Simulation summary

crystal	system	functional	remark	result
the reaction CHOH* → CH* + OH* on Si-terminated C49-TiSi2(021) (axes a < c < b)	-	optB88-vdW//rev-vdW-DF2	the same calculation in rev-vdW-DF2 missed its lab check	Ea from the adsorbed reactant 0.68 eV
reaction Ru(CH2CHCH2)(cod)* → Ru(CH2CHCH2)* + cod* on Ru(0001)	cod: 1,5-cyclooctadiene	RPBE//rev-vdW-DF2	only an estimate, as no saddle converged	Ea from the adsorbed reactant 1.11 eV
elementary step AlH2Br* + * → AlHBr* + H* on Mo(110)	-	RPBE//rev-vdW-DF2	the top lies below the separated reactants or products	Ea from the adsorbed reactant 0.03 eV; transition-state energy relative to the gas-phase reactant -2.56 eV
elementary step CH2CNHC* + * → CH2CNC* + H* on Ni(111)	-	rev-vdW-DF2	this method missed its lab check	Ea from the adsorbed reactant 1.18 eV
SiI3N(CH3)2* → N(CH3)2* + SiI3* on Si-terminated Mo3Si(110)	-	optB88-vdW//rev-vdW-DF2	the same calculation in rev-vdW-DF2 missed its lab check; an adsorbate has partly split	Ea from the adsorbed reactant 0.30 eV
reaction Ti(NH2)CpCl3* → TiCp(NH)Cl3* + H* on N/Ti-terminated TiN(100)	-	RPBE//rev-vdW-DF2	-	Ea from the adsorbed reactant 1.50 eV
SiH3N(C(CH3)(NCH(CH3)2))(CH(CH3)2)* → iPr-amd* + SiH3* on the Ni-terminated δ-Ni2Si(100) surface (axes b < a < c)	iPr-amd: N,N'-diisopropylacetamidinate	RPBE//rev-vdW-DF2	it probably has a faster way to split	Ea from the adsorbed reactant 1.21 eV; transition-state energy relative to the gas-phase reactant 0.52 eV
the reaction CH3C(C)C(C)CH3* → 2 CH3CC* on Ru/Si-terminated CsCl-type RuSi(110)	-	r2SCAN+rVV10//rev-vdW-DF2	the same calculation in rev-vdW-DF2 missed its lab check	Ea from the adsorbed reactant 1.98 eV
reaction Al(C2H5)(Cp)* → Al(C2H5)* + (Cp)* on Al/Ir-terminated IrAl(110)	-	RPBE//rev-vdW-DF2	the barrier may be too low, as DFT didn't follow the whole path	Ea from the adsorbed reactant 1.12 eV
reaction Ta((CH3)3CN)* → Ta(CH3C(CH2)(CH3)N)* + H* on Si-terminated TaSi2(10-12)	-	r2SCAN+rVV10//rev-vdW-DF2	the same calculation in rev-vdW-DF2 missed its lab check; the barrier may be too low, as DFT didn't follow the whole path	Ea from the adsorbed reactant 1.06 eV
SiCl2 transfer from adsorbed cyclo[CH(SiCl2)CHCHCHCH] to the Si-terminated (10-11) surface of hexagonal MoSi2 to leave adsorbed Cp	-	optB88-vdW//rev-vdW-DF2	the same calculation in rev-vdW-DF2 missed its lab check	Ea from the adsorbed reactant 1.08 eV
CCCC(ads) → 2 C2(ads) on Ir(211)	-	rev-vdW-DF2	this method missed its lab check	Ea from the adsorbed reactant 0.73 eV
the reaction Ni(CH3NC(CH3)NCH2)(Me-amd)* → Ni(Me-amd)* + CH3NC(CH3)NCH2* on Al/Ni-terminated NiAl(110)	Me-amd: N,N'-dimethylacetamidinate	optB88-vdW//rev-vdW-DF2	the same calculation in rev-vdW-DF2 missed its lab check	Ea from the adsorbed reactant 0.31 eV
Al(C2H5)(CH3O)* → Al(C2H5)* + CH3O* on Al-terminated Al3Ta(110)	-	rev-vdW-DF2	this method missed its lab check; the saddle has no imaginary mode on a rigid slab; the top lies below the separated reactants or products	Ea from the adsorbed reactant 0.58 eV
reaction cyclo[CCHCHCHCH]* → cyclo[CCHCCHCH]* + H* on N-terminated ε-TaN(10-11)	-	r2SCAN+rVV10//rev-vdW-DF2	the same calculation in rev-vdW-DF2 missed its lab check	Ea from the adsorbed reactant 1.83 eV
elementary step CH2CHC(O)CHCCHC* + * → CH2CHCO* + CHCCHC* on Rh(111)	-	RPBE//rev-vdW-DF2	-	Ea from the adsorbed reactant 1.10 eV
Al(C2H5)I dissociation into AlI and C2H5 on the Al-terminated (110) surface of γ-TiAl	-	optB88-vdW//rev-vdW-DF2	the same calculation in rev-vdW-DF2 missed its lab check	Ea from the adsorbed reactant 0.38 eV
reaction Nb(Cp)* → Nb* + (Cp)* on Si-terminated NbSi2(10-12)	-	rev-vdW-DF2	this method missed its lab check; a much lower path may exist; DFT didn't follow the whole path	Ea from the adsorbed reactant 3.10 eV